{"compound": "Sc7NiBr12", "space_group": "R-3", "system": "neutral Br vacancy (site 1 of 2), 40-atom cell", "method": "DFT (r2SCAN)", "average outward displacement of the defect's nearest neighbors [Å]": 0.206, "largest displacement of a host atom [Å]": 0.340}